Simulation summary

Mo2Ru5Cu [Amm2] by DFT-PBEsol → density of states within about 0.4 eV of the Fermi level 0.783 states/eV per atom
hexagonal Mg$_{3}$Ir$_{2}$CuIn$_{3}$ [P-62m] by DFT-PBEsol (remark: without LO-TO splitting) → top optical phonon 262 cm-1
Ga8TeSe3S4 [P1], Br substituting for Se (site 2 of 3), 1 in 6 by DFT (LDA) → calculated widest gap near the Fermi level 0.470 eV, calculated gap between filled and empty levels 0.000 eV
monoclinic ZnCd$_{4}$S$_{2}$Te$_{3}$ [Cm] by DFT-PBEsol → calculated band gap 0.23 eV
MgTi3C [Pm-3m], neutral Mg-on-Ti antisite, 40-atom cell by OFR2 → density of states within about 0.4 eV of the Fermi level 0.637 states/eV per atom
monoclinic CaVAs$_{2}$O$_{8}$ [C2/m], (100)-oriented surface, thickness t = 8.0 Å by EV93 → largest spin moment on one atom 0.264 μB
Ge3Si [P3], neutral Si vacancy (site 2 of 3), 72-atom cell by GFN1-xTB (tight binding) → calculated gap between filled and empty levels 0.000 eV
trigonal IrPd$_{2}$Te$_{6}$ [P-31m], (10-10)-oriented surface, thickness t = 12.3 Å by hybrid DFT (HSE06) → calculated band gap 0.00 eV